Calculated properties

- gaseous iPr-amd, name: the neutral radical of the N,N'-diisopropylacetamidinato ligand: ωB97M-V without VV10//ωB97X-D3(BJ) (remark: not checked against measurements) mean static electronic polarizability 18.3 Å³
- gaseous AlH(NH2)2, name: diamidohydridoaluminium: ωB97M-V without VV10//ωB97X-D3(BJ) (remark: not checked against measurements) mean static electronic polarizability 6.86 Å³
- gaseous WOCl4(NHMe2), name: tetrachloro(dimethylamine)oxotungsten: ωB97M-V without VV10//ωB97X-D3(BJ) (remark: not checked against measurements) mean static electronic polarizability 20.8 Å³
- gaseous Rh(CO)(PF3), name: carbonyl(trifluorophosphine)rhodium: ωB97M-V without VV10//ωB97X-D3(BJ) (remark: not checked against measurements) mean static electronic polarizability 11.2 Å³
- gaseous [GaI3]2, name: gallium triiodide dimer: ωB97M-V without VV10//ωB97X-D3(BJ) (remark: not checked against measurements) mean static electronic polarizability 39.7 Å³
- gaseous Sn(O2CH), name: (formato)tin: ωB97M-V without VV10//ωB97X-D3(BJ) (remark: not checked against measurements) mean static electronic polarizability 9.57 Å³
- gaseous HfCpH2, name: (cyclopentadienyl)dihydridohafnium: ωB97M-V without VV10//ωB97X-D3(BJ) (remark: not checked against measurements) mean static electronic polarizability 15.3 Å³
- gaseous Hf(OMe)4(AsH3), name: (arsine)tetramethoxohafnium: ωB97M-V without VV10//ωB97X-D3(BJ) (remark: not checked against measurements) mean static electronic polarizability 21.7 Å³
- gaseous ZnCl(OSiH3), name: chloro(siloxo)zinc: ωB97M-V without VV10//ωB97X-D3(BJ) (remark: not checked against measurements) mean static electronic polarizability 9.78 Å³
- gaseous Rh(OAc)2, name: bis(acetato)rhodium: ωB97M-V without VV10//ωB97X-D3(BJ) (remark: not checked against measurements) mean static electronic polarizability 13.8 Å³
- gaseous ZnEtCl, name: chloro(ethyl)zinc: ωB97M-V without VV10//ωB97X-D3(BJ) (remark: not checked against measurements) mean static electronic polarizability 9.68 Å³
- gaseous NbMe3, name: trimethylniobium: ωB97M-V without VV10//ωB97X-D3(BJ) (remark: not checked against measurements) mean static electronic polarizability 14.1 Å³
- gaseous SiPh, name: phenylsilicon: ωB97M-V without VV10//ωB97X-D3(BJ) (remark: not checked against measurements) mean static electronic polarizability 16.1 Å³
- gaseous BCl3(PH3), name: trichloro(phosphine)boron: ωB97M-V without VV10//ωB97X-D3(BJ) (remark: not checked against measurements) mean static electronic polarizability 12.6 Å³
- gaseous NiCl2(OH2), name: aquadichloronickel: ωB97M-V without VV10//ωB97X-D3(BJ) (remark: not checked against measurements) mean static electronic polarizability 9.52 Å³
- gaseous SrI, name: strontium monoiodide: ωB97M-V without VV10//ωB97X-D3(BJ) (remark: not checked against measurements) mean static electronic polarizability 26.9 Å³
- gaseous Si(GeH3)F3, name: trifluoro(germyl)silane: ωB97M-V without VV10//ωB97X-D3(BJ) (remark: not checked against measurements) mean static electronic polarizability 8.39 Å³
- gaseous CBr3I, name: tribromoiodomethane: ωB97M-V without VV10//ωB97X-D3(BJ) (remark: not checked against measurements) mean static electronic polarizability 16.4 Å³
- gaseous PbBr2, name: lead dibromide: ωB97M-V without VV10//ωB97X-D3(BJ) (remark: not checked against measurements) mean static electronic polarizability 13.3 Å³
- gaseous Ti(iPr)Cl3, name: trichloro(isopropyl)titanium: ωB97M-V without VV10//ωB97X-D3(BJ) (remark: not checked against measurements) mean static electronic polarizability 17.6 Å³
- gaseous Ge(OH)4, name: tetrahydroxygermane: ωB97M-V without VV10//ωB97X-D3(BJ) (remark: not checked against measurements) mean static electronic polarizability 6.71 Å³
- gaseous ZnMeEt, name: ethyl(methyl)zinc: ωB97M-V without VV10//ωB97X-D3(BJ) (remark: not checked against measurements) mean static electronic polarizability 9.68 Å³
- gaseous Hf(OMe)4(OH2), name: aquatetramethoxohafnium: ωB97M-V without VV10//ωB97X-D3(BJ) (remark: not checked against measurements) mean static electronic polarizability 17.6 Å³
- gaseous SiEt, name: ethylsilicon: ωB97M-V without VV10//ωB97X-D3(BJ) (remark: not checked against measurements) mean static electronic polarizability 9.70 Å³
- gaseous In(OAc)2, name: bis(acetato)indium: ωB97M-V without VV10//ωB97X-D3(BJ) (remark: not checked against measurements) mean static electronic polarizability 14.7 Å³
- gaseous Cr(OH)2, name: dihydroxochromium: ωB97M-V without VV10//ωB97X-D3(BJ) (remark: not checked against measurements) mean static electronic polarizability 6.41 Å³
- gaseous Pt(CO)2, name: dicarbonylplatinum: ωB97M-V without VV10//ωB97X-D3(BJ) (remark: not checked against measurements) mean static electronic polarizability 10.4 Å³
- gaseous AuF, name: gold monofluoride: ωB97M-V without VV10//ωB97X-D3(BJ) (remark: not checked against measurements) mean static electronic polarizability 4.26 Å³
- gaseous ZnMe(NiPr2), name: (diisopropylamido)(methyl)zinc: ωB97M-V without VV10//ωB97X-D3(BJ) (remark: not checked against measurements) mean static electronic polarizability 18.3 Å³
- gaseous Ir(CO)3(NO), name: tricarbonyl(nitrosyl)iridium: ωB97M-V without VV10//ωB97X-D3(BJ) (remark: not checked against measurements) mean static electronic polarizability 15.0 Å³
- gaseous BCl2(StBu), name: (tert-butanethiolato)dichloroborane: ωB97M-V without VV10//ωB97X-D3(BJ) (remark: not checked against measurements) mean static electronic polarizability 17.0 Å³